At the HISS level, the (010) orthorhombic In2 O5 V1 surface (Cmcm) (10.7 Å thin film) (remark: doubtful) shows a CBM depth below vacuum of 5.23 eV.

According to r2SCAN, Cu3AuIn5Sn3 (Cm) has a formation energy of -0.08 eV/atom.

According to PBEsol+DMFT, tetragonal Co1 Ge1 Ni3 Si3 Y2 (P4̄m2) has a largest paramagnetic-state d-shell local moment at long times of 0.390 μ_B, a largest equal-time local magnetic moment of any d shell of 1.427 μ_B and an effective mass enhancement of 1.320.

At the optB88-vdW level, Bi substituting for Sn in Mg3RuPd2Sn3 (P-62m) (1 in 9) (remark: doubtful: it includes the strain energy of another functional's geometry) shows a substitutional energy of 0.51 eV.

According to r2SCAN, a Sn_Nb center (site 2 of 4) in orthorhombic Ir1 Nb6 W1 (Amm2) (Sn doping level: 16.7%) has an electronic density of states near the Fermi level (within about 0.4 eV) of 0.709 states/eV per atom.

At the r2SCAN level, rhombohedral As5 B1 Ga2 In2 (R3m) shows a cell volume per atom of 23.2 A^3/atom.

At the HSE06 level, the (100) triclinic Nb5 Ta8 surface (P1̄) (5.2 Å thin film) shows an electronic density of states near the Fermi level (within about 0.2 eV) of 0.878 states/eV per atom.

According to PBEsol, a Lu_Au center in tetragonal Au2 Ti1 (I4/mmm) (substituted fraction x = 1/18) has an electronic density of states near the Fermi level (within about 0.4 eV) of 0.786 states/eV per atom, a spin polarisation in the vicinity of the Fermi level of 20.16 %, a net spin magnetisation per cell of 5.263 μ_B and a highest spin moment of any atom of 0.679 μ_B.